DFT results

Ta<sub>5</sub>Rh [C2/m, #12] by r²SCAN -> elastic constant (C44) 92.2 GPa, elastic constant (C55) 88.0 GPa, elastic constant (C66) 85.2 GPa, elastic constant (C15) -4.9 GPa, elastic constant (C25) 1.4 GPa, elastic constant (C35) 10.4 GPa